Task: estimate the DFT (r2SCAN) result for pyrochlore Y2Ge2O7 [Fd-3m].
Answer: Vzz(Y) -13.3 ×10²¹ V/m², asymmetry parameter η of the Y EFG tensor 0.00, Vzz(Ge) 1.43 ×10²¹ V/m², asymmetry parameter η of the Ge EFG tensor 0.00, magnitude of e²qQ/h at the Ge site 6.76 MHz and max. NQR freq. (Ge) 1.13 MHz

Task: estimate the DFT (r2SCAN) result for LaZn2Si2 [I4/mmm].
Answer: ΔEf -0.5 eV atom⁻¹